Computed values

Fr2KGdI6 (Fm-3m)
functional: r²SCAN+rVV10
mean atomic volume: 49.7 A^3/atom